{"compound": "In2SSe", "space_group": "P-3m1", "method": "revPBE+D3(BJ)", "conduction-band effective mass [m_0]": 0.11}
{"compound": "InGa3Al2P6", "space_group": "P1", "method": "r²SCAN", "remark": "doubtful", "conduction-band effective mass [m_0]": 0.36}
{"compound": "KNaNbO6Ta", "space_group": "R3m", "method": "PBE", "conduction-band effective mass [m_0]": 0.54}
{"compound": "As2Ga6In6P9Sb", "space_group": "Pm", "method": "PBEsol", "remark": "doubtful: the gap is so narrow that the bands may be inverted", "conduction-band effective mass [m_0]": 0.05}
{"compound": "BiGeSbTe4", "space_group": "C2/m", "method": "rev-vdW-DF2", "conduction-band effective mass [m_0]": 0.11}
{"compound": "GeP", "space_group": "C2/m", "system": "sheet, 2 layers", "method": "PBE+D3(BJ)", "conduction-band effective mass [m_0]": 0.33}
{"compound": "MgZnSi2O6", "space_group": "C2/c", "method": "mBJ", "conduction-band effective mass [m_0]": 0.50}
{"compound": "Bi2Sb6Se5STe6", "space_group": "Pm", "method": "r2SCAN+D4", "conduction-band effective mass [m_0]": 0.15}
{"compound": "Ge2HfO8Zr", "space_group": "I-4", "method": "PBEsol", "conduction-band effective mass [m_0]": 0.83}
{"compound": "S3SeSn2", "space_group": "Cm", "system": "nanosheet, 1L", "method": "PBE+D3(BJ)", "remark": "doubtful", "conduction-band effective mass [m_0]": 0.36}
{"compound": "Ga2SeTe", "space_group": "P3m1", "method": "LDA", "remark": "doubtful: the gap is so narrow that the bands may be inverted", "conduction-band effective mass [m_0]": 0.09}
{"compound": "Sr4Se3S", "space_group": "Pm-3m", "method": "r2SCAN+D3(BJ)", "conduction-band effective mass [m_0]": 0.39}
{"compound": "O8Sn3V2", "space_group": "C2", "method": "rev-vdW-DF2", "conduction-band effective mass [m_0]": 1.58}
{"compound": "SSb2Te2", "space_group": "R3m", "method": "PBE+D3", "remark": "doubtful", "conduction-band effective mass [m_0]": 0.10}
{"compound": "As2BaCa2", "space_group": "Cmc21", "method": "WC", "conduction-band effective mass [m_0]": 0.32}
{"compound": "CdMgO8Si2Zn2", "space_group": "C2/m", "method": "PBE+D3", "conduction-band effective mass [m_0]": 0.30}
{"compound": "InO3Sc", "space_group": "R32", "method": "PBEsol", "conduction-band effective mass [m_0]": 0.33}
{"compound": "BrSW", "space_group": "F-43m", "method": "LDA", "conduction-band effective mass [m_0]": 0.70}
{"compound": "3R-molybdenum(IV) selenide", "system": "nanosheet, 1L", "method": "rev-vdW-DF2", "conduction-band effective mass [m_0]": 0.56}
{"compound": "SnBiSbTe4", "space_group": "R3m", "method": "rev-vdW-DF2", "remark": "doubtful: the gap is so narrow that the bands may be inverted", "conduction-band effective mass [m_0]": 0.11}
{"compound": "BaPbS2", "space_group": "R-3m", "method": "PBEsol", "conduction-band effective mass [m_0]": 0.27}
{"compound": "Bi2BrISe2", "space_group": "Pmn21", "method": "rev-vdW-DF2", "conduction-band effective mass [m_0]": 0.29}
{"compound": "InSbSe3", "space_group": "R3m", "method": "vdW-DF-cx", "conduction-band effective mass [m_0]": 0.20}
{"compound": "rhombohedral boron nitride", "method": "r²SCAN", "conduction-band effective mass [m_0]": 0.50}